Computed values

- C$_{17}$H$_{38}$N$_{4}$O$_{3}$ in P1, #1: r2SCAN+rVV10 electron effective mass for density of states calculations 8.5 m_0, effective density of states in the conduction band at room temperature 6.3e+20 cm^-3, energy separation to the next conduction band 0.21 eV, effective mass of holes 14 m_0, effective hole mass for density of states calculations 11 m_0, valence-band effective DOS at room temperature 8.8e+20 cm^-3
- La$_{2}$Cr$_{3}$O$_{12}$ in Fddd, #70: r²SCAN electron effective mass for density of states calculations 1.5 m_0, effective density of states in the conduction band at room temperature 4.8e+19 cm^-3, energy separation to the next conduction band 0.00 eV, effective mass of holes 8.4 m_0, effective hole mass for density of states calculations 13 m_0, valence-band effective DOS at room temperature 1.2e+21 cm^-3
- Rb2HfSi2O7 in P21/m: r²SCAN electron effective mass for density of states calculations 0.53 m_0, effective density of states in the conduction band at room temperature 9.7e+18 cm^-3, energy separation to the next conduction band 0.47 eV, effective mass of holes 2.5 m_0, effective hole mass for density of states calculations 3.7 m_0, valence-band effective DOS at room temperature 1.8e+20 cm^-3
- Tl$_{3}$O(OH) in C2/m, #12: r2SCAN+rVV10 electron effective mass for density of states calculations 2.3 m_0, effective density of states in the conduction band at room temperature 8.5e+19 cm^-3, energy separation to the next conduction band 0.51 eV, effective mass of holes 1.3 m_0, effective hole mass for density of states calculations 3.9 m_0, valence-band effective DOS at room temperature 2e+20 cm^-3
- bismuth niobate in I4$_{1}$/a, #88: r²SCAN electron effective mass for density of states calculations 5.1 m_0, effective density of states in the conduction band at room temperature 2.9e+20 cm^-3, energy separation to the next conduction band 0.22 eV, effective mass of holes 1.6 m_0, effective hole mass for density of states calculations 4.6 m_0, valence-band effective DOS at room temperature 2.5e+20 cm^-3
- KNaPrNbO$_{5}$ in P4/nmm, #129: r²SCAN electron effective mass for density of states calculations 0.88 m_0, effective density of states in the conduction band at room temperature 2.1e+19 cm^-3, energy separation to the next conduction band 0.44 eV, effective mass of holes 2.0 m_0, effective hole mass for density of states calculations 3.4 m_0, valence-band effective DOS at room temperature 1.6e+20 cm^-3
- Sr$_{3}$Mn$_{2}$O$_{6}$ in R$\bar{3}$c, #167: r2SCAN+U electron effective mass for density of states calculations 11 m_0, effective density of states in the conduction band at room temperature 9.2e+20 cm^-3, gap to the next-higher conduction band in the same spin channel 0.00 eV, E$_{CBM}$(opposite spin) − E$_{CBM}$ 0.42 eV, effective mass of holes 4.4 m_0, effective hole mass for density of states calculations 7.1 m_0
- SrCaFe(PO$_{4}$)$_{2}$ in P$\bar{1}$, #2: r2SCAN+U electron effective mass for density of states calculations 7.9 m_0, effective density of states in the conduction band at room temperature 5.6e+20 cm^-3, gap to the next-higher conduction band in the same spin channel 0.00 eV, effective hole mass for density of states calculations 23 m_0, valence-band effective DOS at room temperature 2.7e+21 cm^-3, energy separation to the next valence band of the same spin 0.35 eV
- BiCu$_{2}$InSe$_{4}$ in I$\bar{4}$2m, #121: r2SCAN+rVV10 electron effective mass for density of states calculations 1.2 m_0, effective density of states in the conduction band at room temperature 3.4e+19 cm^-3, energy separation to the next conduction band 0.24 eV, effective mass of holes 1.4 m_0, effective hole mass for density of states calculations 4.3 m_0, valence-band effective DOS at room temperature 2.2e+20 cm^-3
- hexagonal antiperovskite Ba3SbN in P63/mmc: r2SCAN+rVV10 electron effective mass for density of states calculations 0.75 m_0, effective density of states in the conduction band at room temperature 1.6e+19 cm^-3, energy separation to the next conduction band 0.00 eV, effective mass of holes 0.33 m_0, effective hole mass for density of states calculations 0.33 m_0, valence-band effective DOS at room temperature 4.8e+18 cm^-3
- Rb$_{2}$CeU$_{2}$Se$_{6}$ in C2/m, #12: r2SCAN+rVV10 electron effective mass for density of states calculations 2.6 m_0, effective density of states in the conduction band at room temperature 1e+20 cm^-3, gap to the next-higher conduction band in the same spin channel 0.63 eV, E$_{CBM}$(opposite spin) − E$_{CBM}$ 1.08 eV, effective mass of holes 5.4 m_0, effective hole mass for density of states calculations 6.1 m_0
- zinc iodate in P2$_{1}$, #4: r²SCAN electron effective mass for density of states calculations 2.1 m_0, effective density of states in the conduction band at room temperature 7.9e+19 cm^-3, energy separation to the next conduction band 0.20 eV, effective mass of holes 4.2 m_0, effective hole mass for density of states calculations 8.7 m_0, valence-band effective DOS at room temperature 6.4e+20 cm^-3
- SrAg$_{2}$Se$_{2}$ in R$\bar{3}$m, #166: r²SCAN electron effective mass for density of states calculations 0.11 m_0, effective density of states in the conduction band at room temperature 8.9e+17 cm^-3, energy separation to the next conduction band 2.88 eV, effective mass of holes 0.41 m_0, effective hole mass for density of states calculations 1.1 m_0, valence-band effective DOS at room temperature 3e+19 cm^-3
- NaMg$_{2}$AlF$_{8}$ in Cmmm, #65: r²SCAN electron effective mass for density of states calculations 0.55 m_0, effective density of states in the conduction band at room temperature 1e+19 cm^-3, energy separation to the next conduction band 3.82 eV, effective mass of holes 9.1 m_0, effective hole mass for density of states calculations 18 m_0, valence-band effective DOS at room temperature 2e+21 cm^-3
- PaO$_{2}$F in P3m1, #156: r²SCAN electron effective mass for density of states calculations 36 m_0, effective density of states in the conduction band at room temperature 5.5e+21 cm^-3, energy separation to the next conduction band 0.00 eV, effective mass of holes 1.4 m_0, effective hole mass for density of states calculations 2.0 m_0, valence-band effective DOS at room temperature 7e+19 cm^-3
- C12H10ClNO2Ru in P-1: r2SCAN+rVV10 electron effective mass for density of states calculations 4.8 m_0, effective density of states in the conduction band at room temperature 2.7e+20 cm^-3, energy separation to the next conduction band 0.06 eV, effective mass of holes 26 m_0, effective hole mass for density of states calculations 15 m_0, valence-band effective DOS at room temperature 1.5e+21 cm^-3
- Pb4AlSb3O13 in R3m: r²SCAN electron effective mass for density of states calculations 0.29 m_0, effective density of states in the conduction band at room temperature 3.8e+18 cm^-3, energy separation to the next conduction band 1.35 eV, effective mass of holes 2.7 m_0, effective hole mass for density of states calculations 10 m_0, valence-band effective DOS at room temperature 8e+20 cm^-3
- Ca$_{6}$PbO$_{8}$ in Fm$\bar{3}$m, #225: r²SCAN electron effective mass for density of states calculations 0.44 m_0, effective density of states in the conduction band at room temperature 7.4e+18 cm^-3, energy separation to the next conduction band 2.35 eV, effective mass of holes 2.7 m_0, effective hole mass for density of states calculations 6.3 m_0, valence-band effective DOS at room temperature 4e+20 cm^-3
- K$_{3}$La$_{3}$HfS$_{8}$ in R$\bar{3}$m, #166: r2SCAN+rVV10 electron effective mass for density of states calculations 0.80 m_0, effective density of states in the conduction band at room temperature 1.8e+19 cm^-3, energy separation to the next conduction band 0.40 eV, effective mass of holes 1.8 m_0, effective hole mass for density of states calculations 3.4 m_0, valence-band effective DOS at room temperature 1.6e+20 cm^-3
- VSb$_{4}$O$_{12}$ in P1, #1: r2SCAN+U electron effective mass for density of states calculations 2.3 m_0, effective density of states in the conduction band at room temperature 8.8e+19 cm^-3, gap to the next-higher conduction band in the same spin channel 0.15 eV, E$_{CBM}$(opposite spin) − E$_{CBM}$ 0.07 eV, effective mass of holes 12 m_0, effective hole mass for density of states calculations 7.7 m_0
- AlSiS3 in P-31m: r2SCAN+rVV10 electron effective mass for density of states calculations 0.72 m_0, effective density of states in the conduction band at room temperature 1.5e+19 cm^-3, energy separation to the next conduction band 0.45 eV, effective mass of holes 1.7 m_0, effective hole mass for density of states calculations 6.1 m_0, valence-band effective DOS at room temperature 3.8e+20 cm^-3
- Rb2TlRhBr6 in Fm-3m: r2SCAN+rVV10 electron effective mass for density of states calculations 4.4 m_0, effective density of states in the conduction band at room temperature 2.3e+20 cm^-3, energy separation to the next conduction band 0.00 eV, effective mass of holes 0.71 m_0, effective hole mass for density of states calculations 1.4 m_0, valence-band effective DOS at room temperature 4.3e+19 cm^-3
- AgCdInF$_{6}$ in P4$_{2}$nm, #102: r²SCAN electron effective mass for density of states calculations 0.46 m_0, effective density of states in the conduction band at room temperature 7.9e+18 cm^-3, energy separation to the next conduction band 1.60 eV, effective mass of holes 4.9 m_0, effective hole mass for density of states calculations 21 m_0, valence-band effective DOS at room temperature 2.5e+21 cm^-3
- Rb$_{2}$LaCeSe$_{4}$ in P2/m, #10: r2SCAN+rVV10 electron effective mass for density of states calculations 15 m_0, effective density of states in the conduction band at room temperature 1.5e+21 cm^-3, gap to the next-higher conduction band in the same spin channel 0.00 eV, effective hole mass for density of states calculations 26 m_0, valence-band effective DOS at room temperature 3.4e+21 cm^-3, energy separation to the next valence band of the same spin 1.52 eV